Formula, Case, Method, Remark, (+1/0) charge transition level above the a-SiO2 VBM [eV], Trap level (+1/0) below EC of a-SiO2 [eV]
O on C's site near the interface of SiO2 on the polar faces of 4H-SiC, "0.5 Å into the 4H-SiC from interface 1, the Si face, (0001), of 4H-SiC against SiO2, at a site bonded to 4 Si", HSE06 hybrid DFT, one site in one model; its depth differs with its charge; this method missed its lab check, 4.15, 3.32